DFT results

When Ga3P2N [#119] is calculated with WC, the V/N is 17 Å³ per atom. We ran hybrid DFT (HSE06) on cubic Mg2Si (under uniaxial strain of +3% in the [001] direction, other dimensions fixed) and found that its computed minimum direct band gap is 2.354 eV. In experiments on unstrained Mg2Si (Fm-3m), the smallest direct gap is 2.17 eV. When scheelite-type SrMoO4 is calculated with DFT (PBE), the effective mass of electrons is 2.25 m_e. When zinc-blende LiI [F-43m] is calculated with DFT-LDA, the bulk elastic modulus is 19 GPa. In the lab, LiI (rocksalt, Fm-3m) shows a bulk modulus of 17.1 GPa (293 K). When beta-cristobalite SiO2 [#122] is calculated with DFT (PBEsol), the a-axis lattice constant is 5.003 Å, the unit cell dimension c is 7.352 Å, the crystallographic density D_x is 2.169 g/cm³ and the mean distance to the closest neighbouring atom is 1.621 Å. When it is measured, a = 5.07, c = 7.17 Å (β-cristobalite). When SiO2 (crystalline silica) is measured, the density is 2.66 g/cm³. When WGeC2 [#156] (using the WSiC2 cell parameters) is calculated with RPBE, the N(E) within ~0.2 eV of E_F is 0.225 states/eV per atom and the mean carrier speed at the Fermi energy is 5.408 10⁵ m/s. We ran DFT (r2SCAN) on rock-salt SnP and found that its V/N is 21 Å³ per atom. We ran revPBE+D3 on cesium oxide (CsO) [#194] and found that its effective mass of electrons is 1.61 m_e.